Simulation summary

Formula, Space group, System, Theory, Remark, Result
Mg3Ca4, "R-3, #148", -, HSE06 hybrid DFT, -, density of states within about 0.4 eV of the Fermi level 0.712 states/eV per atom
Ga2In2N3As (11-20), "R3m, #160", film thickness 7.1 Å, DFT (PBEsol), -, surface energy 0.8 J/m2
V2ZrHf2Se10, "C2/m, #12", "2D slab, 2-layer", HSE06+D3(BJ), -, magnetic moment 0.2 μB/atom
MnPt2Fe, "Cmmm, #65", -, MACE-MPA-0 (machine-learned potential), -, volume 14 Å³/atom
Ni2ZrSi2, "I4/mmm, #139", "Zr-site Ta, 1 in every 5 substituted", r²SCAN+rVV10+SOC, -, density of states within about 0.4 eV of the Fermi level 0.568 states/eV per atom
ordered K0.2Na0.8I (100), "Immm, #71", film thickness 9.2 Å, HSE12, -, calculated smallest direct gap 4.512 eV
Hf4SSe6Te, "P3m1, #156", "Se-site O (site 6 of 6), 1 in every 24 substituted", HSE06+D3(BJ), doubtful, density of states within about 0.4 eV of the Fermi level 0.091 states/eV per atom
dipotassium hexabromoosmate (K2OsBr6), "C2/m, #12", "(110) surface, film thickness 11.7 Å", HSE06 hybrid DFT, -, mean distance to the nearest neighbour 2.683 Å; distance between the film's outermost nuclei 9.049 Å; shortest distance between two atoms 2.454 Å
Ag2CaSe2, "P-3m1, #164", "Ag-site Zn, 1 in every 12 substituted", r2SCAN meta-GGA, -, lattice constant a 4.335 Å; lattice constant c 7.156 Å; mean distance from the doped site to its 7 nearest neighbours 2.806 Å; change in volume per atom 0.451 %
SnVNbTi, "F-43m, #216", -, r2SCAN meta-GGA, doubtful, largest spin moment on one atom 2.115 μB
Sr3PtIn3Sn2, P-62m, -, r2SCAN meta-GGA, -, formation energy -0.7 eV/atom
Cu3SbSe4, P-43m, "neutral Sb vacancy, 32-atom cell", v2-sregTM, -, density of states within about 0.4 eV of the Fermi level 0.612 states/eV per atom
RhRu4Ti5 (110), "P4/mmm, #123", film thickness 8.6 Å, r2SCAN meta-GGA, -, density of states within about 0.2 eV of the Fermi level 0.648 states/eV per atom
WCs2O2F4 (010), "C2/m, #12", film thickness 6.1 Å, HISS, -, electron affinity 1.9 eV
AgPtLa2Mg4, "Amm2, #38", "neutral Ag vacancy, supercell size: 32 atoms, reference: pure elements", DFT (PBEsol), -, formation energy 1.1 eV
Al2NP (11-20), "R3m, #160", film thickness 6.9 Å, DFT (PBEsol), -, surface energy 0.6 J/m2